Calculated properties

Formula, Space group, Case, Method, Minimum Cl-Mo distance [Å], off-center displacement of Cl [Å]
cubic molybdenum (Mo), Im-3m, "pair of substitutional Al and Cl atoms on the Mo sublattice, 108-site supercell, r = 5.13 Å, lattice-site spacing 5.23 Å, no neighbours of the host in common", r2SCAN, 2.49, 0.41